crystal; space group; case; experimental value; method; remark; formation energy E_f [eV]
orthorhombic TaTiSi4; F222; neutral Ta vacancy (V_{Ta}), 48-atom supercell, referenced to the pure elements; -; PBEsol; -; 3.62
trigonal AlGa5N6; P31m; neutral Al interstitial (Al_{i}), 36-atom supercell, referenced to the pure elements; -; MACE-MPA-0 (machine-learned potential); -; 4.85
hexagonal HCdOCl; P63mc; neutral H vacancy (V_{H}), 32-atom supercell, referenced to the pure elements; -; MACE-MPA-0 (machine-learned potential); -; 2.52
Bi3As5; R3m; neutral Bi-on-As antisite (next to 3 Bi), 32-atom cell, Bi-rich; -; LDA; doubtful: it includes the strain energy of another functional's geometry; 0.30
orthorhombic TiHfN; Cmmm; neutral Ti antisite on the Hf site (Ti_{Hf}), 24-atom supercell, referenced to the pure elements; -; r²SCAN+rVV10; doubtful: it includes the strain energy of another functional's geometry; 0.23
cubic ordered Al0.75Ga0.25As; P-43m; neutral Ga interstitial (Ga_{i}), 32-atom supercell, referenced to the pure elements; -; r2SCAN; doubtful: it includes the strain energy of another functional's geometry; 3.39
W4MoN5; P-6m2; neutral W vacancy (site 1 of 2), 40-atom cell, from the pure elements; -; AM05; doubtful: it includes the strain energy of another functional's geometry; -1.77
SiGe; Cm; neutral Si vacancy (site 6 of 6), 36-atom cell, Ge-rich; -; r2SCAN; doubtful: it includes the strain energy of another functional's geometry; 3.85
trigonal NbTaC; P3m1; neutral Ta vacancy (V_{Ta}), 27-atom supercell, referenced to the pure elements; -; PBEsol; -; 5.24
rhombohedral ordered Sn0.2Si0.8C; R3m; neutral C vacancy (V_{C}) (site 4 of 5), 40-atom supercell, referenced to the pure elements; -; PBEsol; -; -0.06
Lu4NiCd; F-43m; neutral Cd vacancy, 24-atom cell, from the pure elements; -; PBEsol; -; 1.97
monoclinic ordered Ge0.75Si0.25O2; C2/m; neutral Ge antisite on the Si site (Ge_{Si}), 48-atom supercell, referenced to the pure elements; -; PBEsol; -; 3.05
WZrS4; P-6m2; neutral W interstitial, 24-atom cell, from the pure elements; -; PBE+D3(BJ); -; 0.26
GeSb2Se2Te2; R3m; neutral Te vacancy (3-fold site), 28-atom cell, from the pure elements; -; vdW-DF-cx; doubtful: it includes the strain energy of another functional's geometry; 1.70
trigonal ordered Cd0.5Hg0.5Te; P3m1; neutral Te vacancy (V_{Te}) (next to 3 Cd and 1 Hg), 36-atom supercell, referenced to the pure elements; -; PET-OMat-S (machine-learned potential); -; 1.50
hexagonal PtSrSb; P-6m2; neutral Sb vacancy (V_{Sb}), +0.75% biaxial strain in the (0001) plane of the ordered structure, 24-atom supercell, referenced to the pure elements; -; PET-MAD-S 1.6 (machine-learned potential); -; 2.92
hexagonal close-packed Ir; -; neutral lattice vacancy (V_{Ir}), 36-atom supercell, referenced to the pure elements; Ir (Fm-3m): vacancy formation energy 1.97 eV; PBE; -; 1.18
orthorhombic ordered Zr0.25Ti1.75N; Amm2; neutral Ti vacancy (V_{Ti}) (site 2 of 4), 24-atom supercell, referenced to the pure elements; -; PBE; -; 3.54
ordered PtS0.5Te0.5; -; neutral Te vacancy (V_{Te}) in a sheet, 36-atom supercell, referenced to the pure elements; -; PET-OMAD-S (machine-learned potential); -; 1.15
tetragonal Al2CuCo; P4/mmm; neutral Al antisite on the Cu site (Al_{Cu}), 32-atom supercell, referenced to the pure elements; -; PBE; -; 0.92
trigonal OsTiP; P31m; neutral P vacancy (V_{P}) (next to 3 Os and 6 Ti), 27-atom supercell, referenced to the pure elements; -; PBEsol; -; 3.91
w-BN; P63mc; neutral N vacancy, 36-atom cell, N-rich; -; PBEsol; -; 8.00
cubic Cu3Pt; Pm-3m; neutral Pt vacancy (V_{Pt}), 32-atom cell, Cu-rich growth conditions; -; PET-OMat-S (machine-learned potential); -; 1.32
rhombohedral Al2InScO6; R3; neutral Sc vacancy (V_{Sc}), 40-atom supercell, referenced to the pure elements; -; PET-OMat-S+D3(BJ) (machine-learned potential); -; 12.32
rhombohedral ordered Sn0.125Ge0.625Si0.25; R3m; neutral Si antisite on the Ge site (Si_{Ge}) (site 4 of 5), 32-atom supercell, referenced to the pure elements; -; PET-OMat-S (machine-learned potential); -; 0.07
Pt2Si; P31m; neutral Pt-on-Si antisite (site 2 of 2), 27-atom cell, Si-rich; -; PBEsol; -; 4.91
alpha-ThSi2-type SrSi2; -; neutral O interstitial (O_{i}), 30-atom cell, Sr-rich growth conditions; -; PW91; doubtful: it includes the strain energy of another functional's geometry; -3.29
4H-SiC; P63mc; neutral C interstitial, 72-atom cell, Si-rich; -; r2SCAN; -; 7.33
rhombohedral ordered Mg0.5Zn0.5O; R-3m; neutral O vacancy (V_{O}), 28-atom supercell, referenced to the pure elements; -; SevenNet-0 (machine-learned potential); -; 5.66
Si2COS; Cc; neutral O vacancy, 30-atom cell, from the pure elements; -; MACE-MPA-0 (machine-learned potential); -; 4.83
trigonal Ge2SbAlTe5; P3m1; neutral Te vacancy (V_{Te}) (next to 3 Ge and 3 Sb), 36-atom supercell, referenced to the pure elements; -; LDA; doubtful: it includes the strain energy of another functional's geometry; 2.03
CaSrF4; R-3m; neutral F vacancy (10-fold site), 24-atom cell, from the pure elements; -; PBE; doubtful: it includes the strain energy of another functional's geometry; 6.49